Computed values

Compound; Space group; Case; Functional; Remark; Result; experiment
(0001) trigonal Te surface; #152; 13.9 Å film; LDA; doubtful; "mean distance to the nearest neighbour 2.826 Å; distance between the film's outermost nuclei 11.21 Å; shortest distance between two atoms 2.761 Å"; -
CsSrCl3; Cmcm; -; HSE06@PBE; -; calculated smallest direct gap 6.804 eV; -
Mo2Se3Te; -; 2D sheet; GGA-PBEsol; doubtful; electron affinity 3.60 eV; -
SnSi4Ge5; #8; Ga_Si center (site 4 of 4), 1 in 12; r²SCAN; -; "lattice constant a 13.31 Å; lattice constant b 3.991 Å; lattice constant c 9.795 Å; mean distance from the doped site to its 4 nearest neighbours 2.443 Å; change in volume per atom 0.407 %"; -
(11-20) TiMoN2 surface; #187; 7.1 Å film; GGA-PBEsol; -; surface energy 2.94 J/m²; -
MgAg; #166; -; GGA-PBE; -; "lattice constant a 4.710 Å; lattice constant c 5.778 Å; density 5.930 g/cm³; mean distance to the nearest neighbour 2.885 Å; mean distance from Mg to its 8 nearest neighbours 2.886 Å"; MgAg (beta', Pm-3m): density = 6.07 g/cm³ (single crystal, 200 K)
W2V2S7Se; Pm; -; PBE+D3(BJ); -; density of states within about 0.4 eV of the Fermi level 0.449 states/eV per atom; -
HfTiN2; P4/mmm; (110) surface, 4.4 Å film; GGA-PBEsol; -; density of states within about 0.2 eV of the Fermi level 0.515 states/eV per atom; -
(010) Al3PAsSb surface; #8; 6.1 Å film; r²SCAN; -; electron affinity 5.11 eV; -
Sc2SnGeSb2Te8; #21; -; PET-OMat-S (machine-learned potential); doubtful: the cell and its end members may not have kept one structure; energy of mixing from ScGeSbTe4 and ScSnSbTe4 in the I-4m2 structure -2.281 meV/atom; -
NaLiTaNbO6; R3; -; MS2; -; hole mass (harmonic mean over directions) 2.979 m_e; -
(10-10) Hf2CN surface; #164; 5.5 Å film; PET-MAD-S 1.6 (machine-learned potential); -; surface energy 2.80 J/m²; -
CoAl; C2/m; (001) surface, 15.5 Å film; LDA; doubtful: it includes the strain energy of another functional's geometry; surface energy 2.25 J/m²; -
MgSn3O4; #107; 2D sheet, 2 layers; LDA; doubtful; electron affinity 2.87 eV; -
ilmenite-type MnSnO3; R-3; neutral Sn-on-Mn antisite, 40-atom cell; r2SCAN+rVV10; -; "net spin moment of the cell 5 μB; largest spin moment on one atom 4.152 μB"; -
(11-20) Pb2SeTe surface; #166; 4.5 Å film; MACE-MPA-0 (machine-learned potential); -; surface energy 0.16 J/m²; -
(111) Cs2SnI6 double perovskite surface; -; 20.0 Å film; MACE-MPA-0 (machine-learned potential); -; surface energy 0.04 J/m²; -
(100) Ti5NbN6 surface; #12; 13.5 Å film; GGA-PBEsol; -; surface energy 2.86 J/m²; -
Ga2Al2P3As; #8; -; r²SCAN; -; static permittivity 10.8; -
HfSSe; #156; -; PET-OMAD-S+D3(BJ) (machine-learned potential); -; volume 21.4 Å³ per atom; -
(001) Nb2VCN2 surface; #139; 6.7 Å film; PW91; doubtful: it includes the strain energy of another functional's geometry; surface energy 0.61 J/m²; -
(001) CdCl2 surface; #58; 5.8 Å film; HSE; -; electron affinity 4.49 eV; -
HfZr3NbN5; #8; -; GGA-PBE; -; density of states within about 0.4 eV of the Fermi level 0.326 states/eV per atom; -
BiSb3Se2S2Te2; -; 2D sheet; HSEsol; -; electron affinity 4.88 eV; -
HfZrSn4S12; -; 2D sheet; GGA-PBE; -; calculated band gap 0.99 eV; -
Hf4S4Te3Se; #1; -; r2SCAN+D3(BJ); -; energy of mixing from HfSSe and HfSTe in the C2/m structure 4.627 meV/atom; -
PtPdSi; #119; neutral Si_Pd center, 24-atom cell; r²SCAN; -; density of states within about 0.4 eV of the Fermi level 0.411 states/eV per atom; -
3R-WS2; #160; 2D sheet, 1 layer; r2SCAN+D3(BJ); -; "mean distance to the nearest neighbour 2.407 Å; height between the outermost atoms 3.124 Å; lattice constant a 3.172 Å"; -
WMoS3Te; #6; -; r2SCAN+D3(BJ); -; mean spacing of the layers 6.546 Å; -
gamma-TiCu; P4/nmm; (100) surface, 9.4 Å film; GGA-PBE; -; "mean distance to the nearest neighbour 2.573 Å; distance between the film's outermost nuclei 7.688 Å; shortest distance between two atoms 2.536 Å"; -
CuGaSiO4; #9; -; r²SCAN; -; "lattice constant a 6.019 Å; lattice constant b 10.40 Å; lattice constant c 5.676 Å"; -
Fe3CoNi2; #12; -; MEAM (force field); doubtful: it relaxed to a cell whose proportions differ from the given one's by over 8%; "shear modulus (Hill average) 59.55 GPa; Young's modulus (Hill average) 161.8 GPa; Poisson's ratio (Hill average) 0.359; longitudinal speed of sound in a polycrystal 5.714 km/s; transverse speed of sound in a polycrystal 2.683 km/s; elastic Debye temperature 398.3 K"; -